Simulation summary

monoclinic ZrO2 [P21/c], Hg on Zr's site, net spin 0 μB at charge 0 and 1 μB at charge -1, in a metastable form at charge -1; hybrid DFT (HSE06) (remark: one charge is never the lowest (negative U); the host also self-traps holes; such energies were too low in their lab check); vertical luminescence energy for valence-band hole capture, initial defect charge -1 2.58 eV; Franck-Condon photoionization energy for hole release from charge 0 5.25 eV
diamond cubic silicon [Fd-3m], H_i–Ag_Si pair, spin state with total moment 2 μB for defect charge 0 and 1 μB for defect charge -1; hybrid DFT (HSE06) (remark: the spin is unsure; such energies were too low in their lab check); vertical PL energy, conduction band electron captured by the defect at q = 0 0.25 eV; vertical absorption energy for exciting an electron from the defect at charge -1 to the conduction band 0.54 eV; vertical luminescence energy for valence-band hole capture, initial defect charge -1 0.60 eV; Franck-Condon photoionization energy for hole release from charge 0 0.89 eV
wurtzite zinc oxide [P6_3mc], Vac_O–Vac_O pair, spin state with total moment 1 μB for defect charge +1 and 0 μB for defect charge 0; HISS (remark: one charge is never the lowest (negative U); the pair isn't bound at some charges; such values missed their lab check); vertical PL energy, conduction band electron captured by the defect at q = +1 0.10 eV; vertical absorption energy for exciting an electron from the defect at charge 0 to the conduction band 2.28 eV; vertical luminescence energy for valence-band hole capture, initial defect charge 0 1.18 eV; Franck-Condon photoionization energy for hole release from charge +1 3.36 eV
polar orthorhombic hafnium oxide [Pca2_1], Lu_Hf, spin state with total moment 2 μB for defect charge +1 and 1 μB for defect charge 0; DFT (r2SCAN) (remark: the same atoms are lower as another defect; one charge would lose its carrier to a band; such energies were too low in their lab check); vertical PL energy, conduction band electron captured by the defect at q = +1 4.36 eV; Franck-Condon photoionization energy for hole release from charge +1 0.58 eV
α-quartz silica, Ag_i, spin state with total moment 0 μB for defect charge +1 and 1 μB for defect charge 0; DD-r2SCAN (remark: one charge is never the lowest (negative U); such values missed their lab check); vertical PL energy, conduction band electron captured by the defect at q = +1 1.07 eV; vertical absorption energy for exciting an electron from the defect at charge 0 to the conduction band 5.10 eV; vertical luminescence energy for valence-band hole capture, initial defect charge 0 5.48 eV; Franck-Condon photoionization energy for hole release from charge +1 9.51 eV
β-silicon nitride [P6_3/m], Fe_Si, spin state with total moment 5 μB for defect charge -1 and 4 μB for defect charge -2; HISS (remark: such values missed their lab check); vertical PL energy, conduction band electron captured by the defect at q = -1 2.05 eV; vertical absorption energy for exciting an electron from the defect at charge -2 to the conduction band 3.38 eV; vertical luminescence energy for valence-band hole capture, initial defect charge -2 3.24 eV; Franck-Condon photoionization energy for hole release from charge -1 4.57 eV
HfZrO4 (HZO) [Pc], W_Hf, spin state with total moment 1 μB for defect charge -5 and 0 μB for defect charge -6; DFT (r2SCAN) (remark: one charge is never the lowest (negative U); the same atoms are lower as another defect; an unsure charge correction; one charge would lose its carrier to a band; the host also self-traps holes; such energies were too low in their lab check); vertical luminescence energy for valence-band hole capture, initial defect charge -6 3.70 eV
4H-silicon carbide, Pd_Si, at the h site of Si, total magnetic moment 0 μ_B for q = +2 and 1 μ_B for q = +1; DFT (r2SCAN) (remark: such energies were too low in their lab check); vertical PL energy, conduction band electron captured by the defect at q = +2 2.22 eV; Franck-Condon photoionization energy for hole release from charge +2 0.38 eV
wurtzite gallium nitride [P6_3mc], Vac_Ga, total magnetic moment 0 μB for q = +1 and 1 μB for q = 0, metastable configuration at q = 0; DFT (r2SCAN) (remark: the spin is unsure; may be a broken-symmetry spin state; such energies were too low in their lab check); vertical PL energy, conduction band electron captured by the defect at q = +1 1.83 eV; Franck-Condon photoionization energy for hole release from charge +1 0.54 eV
beta-gallium oxide [C2/m], Cr_Ga, 6-fold O-coordinated Ga site, mean distance 2.00 Å, total magnetic moment 2 μB for q = +1 and 3 μB for q = 0; HISS (remark: such values missed their lab check); vertical PL energy, conduction band electron captured by the defect at q = +1 2.91 eV; vertical absorption energy for exciting an electron from the defect at charge 0 to the conduction band 5.06 eV
InGaZnO4 (IGZO) [P2/m], Zn_In, ordered-cation cell, In site, coordination number 6 (O), d_avg = 2.19 Å, M = 1 μB (q = 0), M = 0 μB (q = -1), metastable at q = -1; DD-r2SCAN (remark: such values missed their lab check); vertical PL energy, conduction band electron captured by the defect at q = 0 1.73 eV; vertical absorption energy for exciting an electron from the defect at charge -1 to the conduction band 3.74 eV; vertical luminescence energy for valence-band hole capture, initial defect charge -1 0.35 eV; Franck-Condon photoionization energy for hole release from charge 0 2.36 eV
sapphire (alumina), Ru_Al, spin state with total moment 3 μB for defect charge +2 and 2 μB for defect charge +1; HISS (remark: such values missed their lab check); vertical PL energy, conduction band electron captured by the defect at q = +2 6.67 eV; vertical absorption energy for exciting an electron from the defect at charge +1 to the conduction band 8.84 eV; vertical luminescence energy for valence-band hole capture, initial defect charge +1 0.60 eV; Franck-Condon photoionization energy for hole release from charge +2 2.77 eV
diamond-cubic germanium, Mn_Ge, spin state with total moment 3 μB for defect charge 0 and 4 μB for defect charge -1; DFT (r2SCAN) (remark: may be a broken-symmetry spin state; depends on the cell's size; such energies were too low in their lab check); vertical PL energy, conduction band electron captured by the defect at q = 0 0.23 eV; vertical absorption energy for exciting an electron from the defect at charge -1 to the conduction band 0.30 eV; vertical luminescence energy for valence-band hole capture, initial defect charge -1 0.15 eV; Franck-Condon photoionization energy for hole release from charge 0 0.21 eV
ZB gallium arsenide, Ti_Ga, spin state with total moment 0 μB for defect charge +1 and 1 μB for defect charge 0; DD-r2SCAN (remark: such values missed their lab check); vertical PL energy, conduction band electron captured by the defect at q = +1 0.81 eV; vertical absorption energy for exciting an electron from the defect at charge 0 to the conduction band 1.05 eV; vertical luminescence energy for valence-band hole capture, initial defect charge 0 0.29 eV; Franck-Condon photoionization energy for hole release from charge +1 0.53 eV